r2SCAN+rVV10 gives monoclinic C18H20N2O6S2 (C2, monoclinic) a hole eff. mass (8° from c) of 14 m₀.